Computed values

Compound, Space group, Case, Method, Remark, Result
Nb₂TiNi, P4mm, -, HSE, -, electronic DOS in a window of about ±0.2 eV centered on the Fermi energy 0.564 states/eV per atom
Sr₂RuHgO₆, C2/m, -, GGA-PBEsol, without LO-TO splitting, ω_max(Γ) 664 cm^-1
CaScCuTe3, P21/m, -, GGA-PBEsol, -, arithmetic mean of the Voigt and Reuss shear moduli 18.68 GPa; VRH-averaged elastic modulus E 49.01 GPa; VRH Poisson's ratio 0.312; polycrystalline longitudinal sound velocity 3.481 km/s; aggregate shear-wave velocity VS 1.821 km/s; elastic Debye temperature θD 204.5 K
Mn₂CoIn, F4̄3m, -1.5% biaxial strain parallel to (111), HSE, not the ground state; doubtful, cell volume per atom 16.6 Å^3/atom